Computed values

- γ-titanium monoaluminide (P4/mmm): AM05 volume 15.8 Å³ per atom